| Compound | Space group | Method | Maximum dynamically screened moment of a d shell in the paramagnetic state [μB] | Maximum equal-time d-shell moment [μB] | Quasiparticle mass enhancement 1/Z |
|---|---|---|---|---|---|
| tetragonal Al3 Rh2 | #139 | PBEsol+DMFT | 0.086 | 1.119 | 1.095 |